First-principles data

fluorinated monoclinic HfO2(-111) with a surface F density of 18.3 × 10¹⁴ cm⁻², surface O atom (bonded to 3 Hf; 3.2 Å below the adsorbate-free surface's top heavy atom) beside intact adsorbed AlMe2(OiPr), areal coverage of 0.76 per square nanometer by r2SCAN+rVV10 (remark: the surface is metastable, as it has a lower form; a bond of the surface opens) -> minimum O–Hf bond length 2.03 angstrom, maximum O–Hf bond length 2.11 angstrom